O interstitial in amorphous InGaZnO₄ (cooling rate 270 K/ps), at a site where it rests at charge 0 as a peroxide ion, with O bonded to Ga at 1.90 Å, Ga at 2.04 Å, and O bonded to In at 2.31 Å, Zn at 2.31 Å, In at 2.63 Å by hybrid DFT (HSE06) (remark: a learned potential made the glass; not checked against measurements, and a related check on crystals missed; a single hole may be bound too weakly; one site in one model) => effective U of the defect -1.17 eV
O vacancy in the near-interface region of a SiO₂/Si₃N₄ heterostructure, 2.6 Å into the amorphous SiO2 from interface 2, at a site bonded to 2 Si by DFT (r2SCAN) (remark: one site in one model; not converged with the cell's size; the same calculation in HSE06 missed its lab check) => disproportionation energy U_eff for 2 D^q → D^(q+1) + D^(q−1), q = +1 -0.90 eV
an interstitial O2 molecule in amorphous Ga-Zn oxide (Ga:Zn = 1:5), at a site beside a void where it rests at charge 0 as a triplet O2 molecule, with O bonded to no metal, and O bonded to Zn at 2.47 Å by DD-PBE0 (remark: a learned potential made the glass; not checked against measurements, and a related check on crystals missed; one site in one model; includes a lasting rearrangement of the glass) => effective U of the defect -0.14 eV
self-trapped holes (a peroxide at charge +2) in amorphous In-Zn oxide (In:Zn = 1:3), on atoms within a few Å of an O site at the top of the valence band, originally bonded to Zn at 1.91 Å, Zn at 2.06 Å, Zn at 2.08 Å, In at 2.15 Å by HSE06 (relaxed in HSE06) (remark: a learned potential made the glass; not checked against measurements, and a related check on crystals missed; one site in one model) => effective U of the defect -0.46 eV
(O₂)_i in amorphous In–Ga–Zn–O (In:Ga:Zn = 2:3:1), at a site beside a void where it rests at charge 0 as a triplet O2 molecule, with O bonded to no metal, and O bonded to no metal by DFT (r2SCAN) (remark: a learned potential made the glass; not checked against measurements, and a related check on crystals missed; one site in one model) => effective U of the defect -0.11 eV
O interstitial in 3:1:2 (In:Ga:Zn) amorphous In-Ga-Zn oxide, at a site where it rests at charge 0 as a peroxide ion, with O bonded to Zn at 2.16 Å, In at 2.21 Å, In at 2.40 Å, and O bonded to In at 2.12 Å, In at 2.25 Å by HISS (remark: a learned potential made the glass; not checked against measurements, and a related check on crystals missed; a single hole may be bound too weakly; one site in one model; includes a lasting rearrangement of the glass) => effective U of the defect -0.85 eV
an interstitial O2 molecule in amorphous In-Ga-Zn oxide (In:Ga:Zn = 1:3:6), at a site beside a void where it rests at charge 0 as a triplet O2 molecule, with O bonded to no metal, and O bonded to no metal by HSE06 (relaxed in HSE06) (remark: a learned potential made the glass; not checked against measurements, and a related check on crystals missed; one site in one model; includes a lasting rearrangement of the glass) => effective U of the defect 0.21 eV
O vacancy near the interface of SiO₂ on polar GaN surfaces, 5.8 Å into the amorphous SiO2 from interface 1, the Ga face, (0001), of GaN against SiO2, at a site bonded to 2 Si by DFT (r2SCAN) (remark: one site in one model; includes a wider rearrangement of the stack; not converged with the cell's size; the same calculation in HSE06 missed its lab check) => disproportionation energy U_eff for 2 D^q → D^(q+1) + D^(q−1), q = +1 -1.40 eV
an O vacancy near the interface of GeO2 on Ge(001), 0.1 Å into the amorphous GeO2 from interface 2, at a site bonded to 2 Ge by TASK (remark: one site in one model; the same calculation in HSE06 missed its lab check) => disproportionation energy U_eff for 2 D^q → D^(q+1) + D^(q−1), q = -1 -1.19 eV
oxygen vacancy (V_O) in the vicinity of the Al₂O₃/GaN(0001) interface, 1.7 Å into the amorphous Al2O3 from interface 2, the N face, (000-1), of GaN against Al2O3, at a site bonded to 3 Al by HISS (remark: one site in one model; the defect moves or rebonds away from this site; a lower structure may be missing; the same calculation in HSE06 missed its lab check) => disproportionation energy U_eff for 2 D^q → D^(q+1) + D^(q−1), q = +1 -0.80 eV
an O vacancy near the interface of Al2O3 on 4H-SiC(0001), 0.5 Å into the amorphous Al2O3 from interface 2, the C face, (000-1), of 4H-SiC against Al2O3, at a site bonded to 1 Al + 1 C by DFT (r2SCAN) (remark: one site in one model; includes a wider rearrangement of the stack; the carrier is trapped on other atoms nearby; not converged with the cell's size; the same calculation in HSE06 missed its lab check) => disproportionation energy U_eff for 2 D^q → D^(q+1) + D^(q−1), q = 0 1.49 eV, disproportionation energy U_eff for 2 D^q → D^(q+1) + D^(q−1), q = -1 -0.42 eV
a Si dangling bond (backed by three Si) near the interface of Al-doped HfO2/SiO2 on Si(001), 0.7 Å into the Si from interface 1, the upper (001) face of Si against SiO2 by HISS (remark: one site in one model; the same calculation in HSE06 failed its lab check) => disproportionation energy U_eff for 2 D^q → D^(q+1) + D^(q−1), q = 0 1.07 eV
nitrogen incorporated in place of oxygen in an amorphous oxide of In, Ga and Zn in the atomic ratio 4:2:3, at an O site originally bonded to Ga at 1.85 Å, In at 2.09 Å, In at 2.14 Å by DFT (r2SCAN) (remark: a learned potential made the glass; not checked against measurements, and a related check on crystals missed; a single hole may be bound too weakly; one site in one model; includes a lasting rearrangement of the glass) => effective U of the defect 0.80 eV
interstitial hydrogen close to the interface between Al₂O₃ and Al₀.₂₅Ga₀.₇₅N(0001), 5.0 Å into the Al0.25Ga0.75N from interface 2, the N face, (000-1), of Al0.25Ga0.75N against Al2O3, bonded to 1 Ga + 1 N at charge +1, bonded to 1 Al + 2 Ga at charge -1 by HISS (remark: one site in one model; the same calculation in HSE06 missed its lab check) => disproportionation energy U_eff for 2 D^q → D^(q+1) + D^(q−1), q = 0 -1.85 eV
an interstitial O2 molecule in amorphous In-Ga-Zn oxide (In:Ga:Zn = 3:2:1), at a site beside a void where it rests at charge 0 as a triplet O2 molecule, with O bonded to no metal, and O bonded to no metal by HISS (remark: a learned potential made the glass; not checked against measurements, and a related check on crystals missed; one site in one model) => effective U of the defect 0.75 eV
single O₂ molecule in an interstitial position in amorphous In₂O₃, at a site beside a void where it rests at charge 0 as a triplet O2 molecule, with O bonded to no metal, and O bonded to no metal by DD-PBE0 (remark: a learned potential made the glass; not checked against measurements, and a related check on crystals missed; one site in one model) => effective U of the defect 0.44 eV